{"compound": "tetragonal Al3 Mn1", "space_group": "I4/mmm, No. 139", "system": "(112) slab", "method": "PET-MAD, on structures that it relaxed and DFT didn't", "remark": "on (112), C next to Al and Mn, H to Mn", "dissociative adsorption energy of CH4 with fragments on neighboring sites, relaxed and evaluated with a machine-learned potential [eV]": 0.51}